Computed values

| formula | symmetry | system | theory | remark | site energy at 0.9 Å from the fault center toward the anion face (hexagonal stacking) [eV] | E_seg (cubic stacking, 1.6 Å from the fault midplane toward the cation face) [eV] | relative energy of the site in a cubic-stacked layer 3.5 Å from the fault centre towards the anion-terminated face [eV] | E_seg (cubic stacking, 4.1 Å from the fault midplane toward the cation face) [eV] | relative energy of the site in a cubic-stacked layer 13.5 Å from the fault centre towards the anion-terminated face [eV] |
|---|---|---|---|---|---|---|---|---|---|
| silicon carbide (SiC) | P6_3mc | substitutional Tl on the Si site at the (4,4) quadruple Shockley stacking fault on the (0001) plane, 4H polytype, Zhdanov numbers counted towards the Si face, charge -1, relative to its hexagonal site in the bulk on the polar fault's lower-energy side | r2SCAN (VASP) | not checked against measurements; uncertain by about 0.01 eV from the potential step across the fault | 0.118 | 0.211 | 0.203 | 0.144 | 0.338 |